Task: estimate the MS2 result for HfPdGe (P63mc).
Answer: formation energy -0.81 eV per atom

Q: What does PBEsol give for vacancy-ordered double perovskite Cl₆Cs₂Te?
A: The formation energy is -1.39 eV per atom.

Task: estimate the HSE06 result for ClCs₅F₄ (C2/m).
Answer: formation energy -2.55 eV per atom

Q: What does PBEsol give for AuBaGe (P6̄m2)?
A: The formation energy is -0.66 eV per atom.

Task: estimate the r2SCAN result for BaMgSeTe (Pm).
Answer: formation energy -1.59 eV per atom

Q: What does r2SCAN give for ordered In₀.₅Al₁.₅NSb (Cm)?
A: The formation energy is -0.38 eV per atom.

Task: estimate the rSCAN result for MoNb₂Ru (Fm3̄m).
Answer: formation energy -0.29 eV per atom

Task: estimate the HSE06 result for NbTiMo2 (Imm2).
Answer: formation energy -0.12 eV per atom

Task: estimate the r2SCAN result for PtV₄Zn (P4/mmm).
Answer: formation energy -0.19 eV per atom

Q: What does rev-vdW-DF2 give for Hf₂MoPd (P4/mmm)?
A: The formation energy is -0.47 eV per atom.

Q: What does HSE06 give for ordered Sr₀.₅Ca₀.₅CuGa (P3̄m1)?
A: The formation energy is -0.28 eV per atom.

Task: estimate the LDA result for AgAlO₄Zn₂ (I4̄2m).
Answer: formation energy -2.00 eV per atom

Task: estimate the LDA result for BGa₄InP₆ (P3m1) (remark: doubtful: it includes the strain energy of another functional's geometry).
Answer: formation energy -0.21 eV per atom

Q: What does BEEF-vdW give for Y2Rh3Ge (R-3m)?
A: The formation energy is -0.88 eV per atom.

Task: estimate the MACE-MPA-0 (machine-learned potential) result for Al₈LaMg₃ (P3m1).
Answer: formation energy -0.14 eV per atom

Task: estimate the vdW-DF-C09 result for Ba2InO3Cl (P4/nmm).
Answer: formation energy -2.62 eV per atom

Q: What does r2SCAN give for Ca₂CuIn (P4/mmm)?
A: The formation energy is -0.27 eV per atom.

Q: What does r2SCAN give for S₂Sc₃Se₂ (C2/m)?
A: The formation energy is -2.12 eV per atom.

Task: estimate the PET-OMat-S (machine-learned potential) result for Nb₃W₅ (Im3̄m).
Answer: formation energy -0.03 eV per atom

Q: What does r2SCAN+rVV10 give for NiSiTi (C2/m)?
A: The formation energy is -0.74 eV per atom.

Task: estimate the r2SCAN result for K2BaMgP2 (P-4m2).
Answer: formation energy -0.64 eV per atom

Task: estimate the optB88-vdW result for BiRhZr (F4̄3m).
Answer: formation energy -0.71 eV per atom

Q: What does SevenNet-0+D3(BJ) (machine-learned potential) give for TiPdGe (F-43m)?
A: The formation energy is -0.65 eV per atom.

Q: What does HSE06 give for As₂Hg₃In₃PSe₃ (Cm)?
A: The formation energy is -0.35 eV per atom.

Task: estimate the PBEsol result for Ba₃In₄O₉ (R32).
Answer: formation energy -2.04 eV per atom

Q: What does r2SCAN+rVV10 give for CuAuSn (P4/nmm)?
A: The formation energy is 0.03 eV per atom.

Task: estimate the HSE06 result for ordered CuIn₀.₅Ga₀.₅S₂ (I4̄) (remark: doubtful: it includes the strain energy of another functional's geometry).
Answer: formation energy -0.67 eV per atom

Q: What does PBEsol give for Zr2N2O (I4/mmm)?
A: The formation energy is -2.23 eV per atom.

Task: estimate the rev-vdW-DF2 result for Cu₂Mg₃Sr (P6/mmm).
Answer: formation energy -0.08 eV per atom

Task: estimate the vdW-DF3-opt1 result for CuMgZnZr (F4̄3m).
Answer: formation energy -0.23 eV per atom

Task: estimate the HSE06 result for CrAs2 (Pnnm) (remark: not the ground state; doubtful: the cell isn't fully relaxed).
Answer: formation energy -0.20 eV per atom

Q: What does rSCAN give for PdSi₂Zr₂ (P4/mbm)?
A: The formation energy is -0.97 eV per atom.